1. Be5CdSe6(101) slab (P-4m2): r²SCAN (remark: may be polar) E_surf 0.6 J/m^2
2. CuBS2(211) slab (P-4m2): r²SCAN E_surf 0.4 J/m^2
3. WLi2SiN4(112) slab (I-4): r²SCAN E_surf 1.7 J/m^2
4. CdAgRbTe2(010) slab (Cccm): r2SCAN+rVV10 E_surf 0.3 J/m^2
5. ThSnN (P4/nmm), (101) surface: r2SCAN+rVV10 E_surf 1.1 J/m^2
6. SnHgCuAgTe4(213) slab (I-4): r2SCAN+rVV10 E_surf 0.5 J/m^2
7. Rb2W3O9(TeO3) (P31c), (10-13) surface: r²SCAN E_surf 0.6 J/m^2
8. Sc2NaAsS2(0001) slab (R3m): r²SCAN (remark: may be polar) E_surf 1.1 J/m^2
9. TiPtBa2O6(211) slab (Fm-3m): r2SCAN+U E_surf 1.2 J/m^2
10. Hf3GeO8(111) slab (I-42m): r²SCAN E_surf 1.6 J/m^2
11. TcMo2(201) slab (P4_2/mmc): r2SCAN+rVV10 E_surf 3.5 J/m^2
12. Mn6HoGe6(10-11) slab (P6/mmm): r²SCAN E_surf 1.4 J/m^2